At the DFT-r2SCAN level, orthorhombic SrAu₃Al₃ (space group No. 59) shows a width of the energy range where the principal components of Re ε differ in sign of 0.00 eV and a ⟨ε_2^inter⟩ (800–2500 nm) of 51.